SnSiGe2 (Cm), neutral Sn on the Si site (site 2 of 4), 32-atom cell
functional: HSE
calculated largest gap near EF: 0.590 eV
calculated HOMO-LUMO gap: 0.590 eV

IrIn3 (Pnma), (110) surface, 11.1 Å film
functional: HSE
density of states within about 0.2 eV of the Fermi energy: 0.315 states/eV per atom